Calculated properties

1. Sr3Ca3Nb2O8 (space group Fmmm): r²SCAN excess enthalpy over a mechanical mixture of Pm-3m Ca3NbO4 and Pm-3m Sr3NbO4 30.30 meV/atom